{"compound": "RbCmP4O12", "space_group": "C2/c", "method": "r2SCAN", "absolute difference between majority- and minority-spin VBM energies [eV]": 0.64, "energy of the other spin channel's band edge above the conduction band minimum [eV]": 0.59}
{"compound": "C20H12Cd3N2O12", "space_group": "P-1", "method": "r2SCAN+rVV10", "CBM effective mass [m_e]": 3.70}
{"compound": "Hf2P4ScTi", "space_group": "P2/m", "method": "r2SCAN", "Sc 3d orbital occupancy per atom": 2.0, "occupied Sc 3d band center relative to the Fermi level [eV]": -3.47, "Hf 5d orbital occupancy per atom": 3.1, "Ti 3d orbital occupancy per atom": 2.9, "occupied Ti 3d band center relative to the Fermi level [eV]": -2.68, "P 3p orbital occupancy per atom": 3.9}
{"compound": "crednerite CuMnO2", "method": "r2SCAN+U shifted to the HSE06 gap", "static index of refraction (electronic only)": 2.52, "optical dielectric constant": 6.37, "real part of the complex refractive index at 589 nm": 2.89, "Δn(λ → ∞)": 0.493, "birefringence Δn at 589 nm": 0.755, "direct optical absorption onset E_onset at 1 μm⁻¹ [eV]": 2.35}
{"compound": "Na8P4V", "space_group": "Fd-3m", "method": "r2SCAN", "volume [Å3/atom]": 22.7}
{"compound": "CoCm2(SO4)2(TeO3)2", "space_group": "P-1", "method": "r2SCAN+U", "volume [Å3/atom]": 14.3}
{"compound": "NaBa2TcN4", "space_group": "Pmmn", "method": "r2SCAN", "energy separation ΔE to the next valence band [eV]": 0.14}
{"compound": "CsNbO3", "space_group": "P21/c", "method": "r2SCAN", "avg. Bader vol. (Cs) [Å³]": 36.2, "avg. Bader vol. (Nb) [Å³]": 9.6, "avg. Bader vol. (O) [Å³]": 16.3}